Within PBEsol+DMFT, Fe₃PdTe₈ (C2/m) is found to have a maximum dynamically screened moment of a d shell in the paramagnetic state of 0.948 μ_B, a largest instantaneous d-shell magnetic moment of 1.846 μ_B and a mass enhancement m*/m of 1.799. Within PBEsol+SOC, Ni7Zn (Fm-3m) is found to have a density of states N(E) averaged over approximately EF ± 0.2 eV of 1.255 states/eV per atom, a max. atomic spin moment ms of 0.455 μ_B and a maximum absolute site-resolved orbital moment m_orb of 0.038 μ_B.